Formula, Space group, Method, Calculated band gap [eV]
tetragonal Mn4RuV5, P4/mmm, DFT-r2SCAN, 0.00